Zr4RuPt3Ge4 [Pm] by GGA-PBEsol → ΔEf -0.99 eV atom⁻¹